Calculations on the etch step (*O)3SiF + PF3(g) → (*O)2SiF2 + *OPF2 (PF3 breaking the Si-O back bond) on a-SiO₂ (4.1 OH/nm²) (at the silicon atom that originally has one 1.58 Å Si-F bond and 1.60, 1.61 and 1.63 Å Si-O bonds, losing the 1.63 Å bond, 1.45 nm² per cell) with r²SCAN+rVV10 (remark: one patch of a glass that a learned potential made; one site of one small amorphous model; the reference surface relaxed to a lower form; the surface is metastable, as it has a lower form) yield a Si-F distance at the transition state (a bond that the reaction forms) of 1.82 Å, a O-P distance at the transition state (a bond that the reaction forms) of 2.07 Å, a F-P distance at the transition state (a bond that the reaction breaks) of 1.95 Å and a Si-O distance at the transition state (a bond that the reaction breaks) of 1.77 Å.